Simulation summary

With hybrid DFT (HSE06), we obtain for a sulfur-on-oxygen substitution next to an oxygen vacancy in monoclinic Ga2O3 (charge +1, spin 1/2, on the O site with 3 Ga at a mean 1.91 Å and the O site with 3 Ga at a mean 1.91 Å, about C1 symmetry, nucleus: Ga with 3 O at 1.85 to 1.89 Å, with the most spin) (remark: this charge is never the stable one; the isotropic part lacks core polarization) a principal value of A(⁶⁹Ga) closest to zero of 2066 MHz, a middle principal value of A(⁶⁹Ga) by magnitude of 2067 MHz and a largest-magnitude principal value of the ⁶⁹Ga hyperfine tensor of 2256 MHz.
With hybrid DFT (HSE06), we obtain for a tin-on-gallium substitution next to hydrogen at an interstitial site in wurtzite GaN in P63mc (charge +1, spin 1/2, about Cs symmetry, nucleus: Ga with 4 N at 1.93 to 1.96 Å, 3.23 Å from the atom with the most spin, mean of 2 alike) (remark: this charge is never the stable one; the isotropic part lacks core polarization) a principal value of A(⁶⁹Ga) closest to zero of -11.4 MHz, a middle principal value of A(⁶⁹Ga) by magnitude of -11.9 MHz and a largest-magnitude principal value of the ⁶⁹Ga hyperfine tensor of -13.0 MHz.